With EAM (force field), we obtain for TiPdAl (space group P63/mmc) a G_VRH of 25.81 GPa, an E_Hill of 70.85 GPa, an elastic tensor component C11 of 142.4 GPa, an elastic tensor component C12 of 80.08 GPa, an elastic tensor component C13 of 51.51 GPa and an elastic tensor component C33 of 182.2 GPa. Calculations on a nanosheet of TiGeTe6 (space group C2/m) (2 layers) with optB86b-vdW yield a VBM depth below vacuum of 4.9 eV. Calculations on a (010) slab of In3Ga2As3Sb2 (space group Imm2) (4.3 Å film) with HSE06 hybrid DFT yield a VBM depth below vacuum of 4.9 eV. Calculations on LaCo2Ga5 (space group Immm) with DFT-LDA (remark: doubtful: it includes the strain energy of another functional's geometry) yield a formation energy per atom of -0.5 eV per atom. With r2SCAN meta-GGA, we obtain for Sc3AsTe (space group P21/m) an a of 6.511 angstrom, a length of lattice vector b of 3.975 angstrom and a lattice parameter c of 8.799 angstrom. Calculations on a (111) slab of Ti3Sb (space group Pm-3m) (9.5 Å film) with DFT-LDA yield a mean density of states in a window of roughly ±0.2 eV centred on E_F of 1.294 states/eV per atom. With r2SCAN meta-GGA, we obtain for Cs2MoCl4I2 (space group I4/mmm) an a of 7.842 angstrom and a lattice parameter c of 10.59 angstrom. Calculations on the (11-20) surface of CsNaHgF6 (space group P312) (5.9 Å film) with HSE06 hybrid DFT (remark: doubtful: this k-mesh is coarse for a metal) yield a CBM depth below vacuum of 8.0 eV.